DFT results

r2SCAN predicts that the Mn-Rh-In compound MnRh6In5 [#65] has an average volume per atom of 16.1 A^3/atom.
r2SCAN gives the calcium iridium oxide Ca2Ir3O8 [#12] a shear modulus G of 44 GPa and a Young's modulus of 119 GPa.
r2SCAN predicts that Ba5 O2 Sb2(102) surface [#123] (remark: may be polar) has a surface energy of 0.57 J m-2.
r2SCAN gives a S interstitial (S_i) in manganese carbide Mn3C2 [#167] a relaxation volume of one S interstitial of 11.8 Å3 and a difference in total cell magnetic moment (with minus without one interstitial S atom) of -2.11 μB.
r2SCAN predicts that the (01-1) face of La-Mg-Ir compound La27MgIr17 [#1] has a surface energy of 0.70 J m-2.
r2SCAN+rVV10 gives Cu2HgSiSeS3 [Pmn21] a computed energy gap of 0.66 eV.
r2SCAN predicts that the (111) surface of L12 La3In [Pm-3m] has a surface energy of 0.77 J m-2.
r2SCAN gives the (105) face of Rh-In-Ga compound Rh5InGa4 [#123] a surface energy of 1.38 J m-2.